First-principles data

Task: estimate the r2SCAN+rVV10 with HSE06 band edges result for a substitutional nickel impurity at the tin site in Janus SSeSn (defect formation energy minimized over growth conditions).
Answer: formation energy at the VBM for charge state +2 0.43 eV, formation energy at the VBM for charge state +1 0.83 eV, formation energy at the VBM for charge state 0 0.80 eV and formation energy at the VBM for charge state -1 2.06 eV

Task: estimate the r2SCAN+rVV10 with HSE06 band edges result for Mg vacancy in Mg2HgTe3 (space group Cc) (site 4a at 0.0 0.25 0.5, in the growth that favours it most) (remark: further charges may be stable).
Answer: formation energy at the VBM for charge state +2 1.07 eV, formation energy at the VBM for charge state 0 1.98 eV, formation energy at the VBM for charge state -1 2.40 eV and formation energy at the VBM for charge state -2 3.33 eV

Task: estimate the HSE06 hybrid DFT result for S3SeZr2 (201) (space group C2/m) (terminated by S over S, Zr, S and Zr, from the bulk band edges).
Answer: electron affinity 5.52 eV

Q: What does r2SCAN+U give for F6Mn4O (100) (space group P42/nmc) (terminated by Mn2OF2 over 2 F, from the bulk band edges)?
A: The valence band maximum below the vacuum level is 5.28 eV.

Q: What does r2SCAN meta-GGA give for one boron and one zirconium atom with their lattice sites swapped in Al9BCaO18Zr (space group P63/m) (charge: 0) (remark: ends as another defect, in which an exchanged atom lies far from the site that it was given)?
A: The energy required to interchange two atoms on nearby lattice sites is 2.12 eV.

Task: estimate the r2SCAN with HSE06 band edges result for a substitutional aluminum impurity at the titanium site in defect spinel O8Ti3Zn2 (defect formation energy minimized over growth conditions) (remark: further charges may be stable).
Answer: formation energy at the VBM for charge state +1 1.26 eV, formation energy at the VBM for charge state 0 1.91 eV and formation energy at the VBM for charge state -1 3.01 eV

Q: What does HSE06 hybrid DFT give for a (001)-oriented surface of ruarsite (AsRuS) (space group P21/c) (terminated by As over S, from the bulk band edges)?
A: The electron affinity is 4.19 eV.

Task: estimate the r2SCAN with HSE06 band edges result for a native beryllium interstitial in BeS (space group R3m) (defect formation energy minimized over growth conditions) (remark: further charges may be stable).
Answer: formation energy at the VBM for charge state +2 -1.79 eV, formation energy at the VBM for charge state +1 1.36 eV and formation energy at the VBM for charge state 0 4.81 eV

Task: estimate the DD-RSH-CAM result for a substitutional carbon impurity at the nitrogen site in BBa2FN2 (space group Pnma) (Wyckoff 4c, x = 0.31, y = 0.25, z = 0.74).
Answer: (+/0) defect level above the top of the valence band 1.57 eV, (+/0) defect level below the bottom of the conduction band 3.27 eV, (0/−) defect level above the top of the valence band 2.37 eV and (0/−) defect level below the bottom of the conduction band 2.47 eV

Q: What does r2SCAN meta-GGA give for a nitrogen–boron divacancy in zinc-blende BN?
A: The (2+/+) defect level above the top of the valence band is 0.64 eV, the (+/0) defect level above the top of the valence band is 1.32 eV, the (0/−) defect level above the top of the valence band is 1.67 eV and the (−/2−) defect level above the top of the valence band is 2.43 eV.

Task: estimate the r2SCAN+U result for FeO5Ti2 (001) (space group Cmcm) (terminated by FeO over O, from the bulk band edges).
Answer: electron affinity 2.65 eV

Task: estimate the r2SCAN with HSE06 band edges result for a substitutional iron impurity at the copper site in CuGaSSe (space group I212121).
Answer: no. of unpaired e⁻ (charge +1) 4 and no. of unpaired e⁻ (charge 0) 3